Simulation summary

According to MACE-MPA-0+D3(BJ) (machine-learned potential), Ba₂ZrSnO₆ (P4/mmm) ((110)-plane biaxial strain: +3.6%) has a strain energy Es of 32.12 meV/atom and an avg. in-plane stress (+ = tension) of 8.960 GPa.
According to PBE+D3(BJ), 1T-hafnium diselenide (P3̄m1) ((0001) in-plane biaxial strain of -3%, no out-of-plane cell relaxation) has a strain energy Es of 21.75 meV/atom and an avg. in-plane stress (+ = tension) of -4.385 GPa.
According to revPBE+D3(BJ), Cu₃In₂GaSe₆ (P4̄m2) ((001)-plane biaxial strain: -0.5%) has a strain energy Es of 0.244 meV/atom and an avg. in-plane stress (+ = tension) of -0.334 GPa.
At the GFN1-xTB (tight binding) level, Ga3AlP4 (R3m) (-1.2% biaxial strain in the (0001) plane) shows a strain energy Es of 3.130 meV/atom and an avg. in-plane stress (+ = tension) of -1.919 GPa.
At the LDA level, Ag₂CuSn (Pmm2) ((001) in-plane biaxial strain of +2%, no out-of-plane cell relaxation) shows a strain energy Es of 10.86 meV/atom and an avg. in-plane stress (+ = tension) of 5.009 GPa.
At the GFN1-xTB (tight binding) level, Si₃C₂Ge (Cm) ((001)-plane biaxial strain: +1.5%) shows a strain energy Es of 5.147 meV/atom and an avg. in-plane stress (+ = tension) of 3.733 GPa.
According to MACE-MPA-0 (machine-learned potential), CoPt2NiSi4 (Pm) (+1% biaxial strain in the (001) plane) has a strain energy Es of 2.128 meV/atom and an avg. in-plane stress (+ = tension) of 2.479 GPa.
At the PBE+D3 level, a 2D sheet of bismuth(III) telluride (isotropic in-plane strain of +2%) shows a strain energy Es of 5.975 meV/atom and an average in-plane stress σ2D (+ tensile, − compressive) of 1.367 N/m.
According to PBEsol+D3, Au₂ZnSnTe₄ (I4̄2m) (+1.12% [110]/[001] shear strain) (remark: doubtful: it includes the strain energy of another functional's geometry) has a strain energy Es of 0.195 meV/atom.
According to PBE, ZnSnO3 (C2/m) (+0.8% biaxial strain in the (100) plane) has a strain energy Es of 0.746 meV/atom and an avg. in-plane stress (+ = tension) of 1.314 GPa.
According to MACE-MPA-0 (machine-learned potential), BVO (P4/nbm) (+1.6% strain applied along the [100] axis) has a strain energy Es of 0.876 meV/atom and a σ_uniaxial (tensile > 0) of 1.329 GPa.
According to GFN1-xTB (tight binding), a sheet of CuI (+3% uniaxial strain in its plane, at right angles to a shortest lattice vector, other dimensions held) has a strain energy Es of 3.240 meV/atom and an in-plane uniaxial stress (+ tensile, − compressive) of 0.689 N/m.
According to PET-OMat-S (machine-learned potential), InGaPAs (R3m) ((0001) in-plane biaxial strain of +1%, no out-of-plane cell relaxation) has a strain energy Es of 2.149 meV/atom and an avg. in-plane stress (+ = tension) of 1.321 GPa.
According to optB88-vdW, WMoS₂Te₂ (P3m1) (+4.5% [11̄00]/[112̄0] shear strain) has a strain energy Es of 8.888 meV/atom and a shearing stress of 2.794 GPa.
At the PET-MAD-S 1.6 (machine-learned potential) level, PbSi₄C₅ (R3m) ((0001) in-plane biaxial strain of +2.4%, no out-of-plane cell relaxation) shows a strain energy Es of 20.26 meV/atom and an avg. in-plane stress (+ = tension) of 10.79 GPa.
At the MACE-MPA-0 (machine-learned potential) level, Fe7Co (P2/m) (-3% uniaxial strain along [010]) shows a strain energy Es of 8.813 meV/atom and a σ_uniaxial (tensile > 0) of -7.689 GPa.